First-principles data

At the PET-MAD-S 1.6 (machine-learned potential) level, a substitutional Ti atom (Ti(Mo)) in Mo (molybdenum) in Im-3m (substitution level 1/32) shows a ΔE_sub of -0.89 eV. According to r²SCAN+D3(BJ)-ATM, Mg replacing Ag (Mg(Ag)) in AgPt3La4 in Pmm2 (substitution level 1/4) (remark: doubtful: it includes the strain energy of another functional's geometry) has a ΔE_sub of 0.78 eV. At the r2SCAN meta-GGA level, Cs replacing Ba (Cs(Ba)) in Ba2P in Cmce (substitution level 1/16) (remark: doubtful: the cells may differ in a second way, such as a distortion that only some of them made, so their differences needn't come from the stated change) shows a ΔE_sub of 1.15 eV. At the r²SCAN+SOC level, P substituting for Ge (site 4 of 12) in SnGe3 in Cm (1 in 36) (remark: doubtful: it includes the strain energy of another functional's geometry) shows a ΔE_sub of 0.66 eV. According to DFT (PBEsol), Zn replacing Cu (Zn(Cu)) in Cu4Y3Si4 in C2/m (substitution level 1/12) has a ΔE_sub of 0.11 eV. At the r2SCAN meta-GGA level, Ru replacing Ta (Ru(Ta)) in 6H-Ta2Ba4O9 in P6_3/m (substitution level 1/4) shows a ΔE_sub of 7.29 eV. At the DFT-LDA level, Zn replacing Ni (Zn(Ni)) in NiCaBa3 in R-3m (substitution level 1/7) (remark: doubtful: it includes the strain energy of another functional's geometry) shows a ΔE_sub of 0.12 eV. According to PET-OMat-S (machine-learned potential), Pb replacing Ag (Pb(Ag)) in AgNO3 (lunar caustic) in P2_12_12 (substitution level 1/8) has a ΔE_sub of -1.42 eV.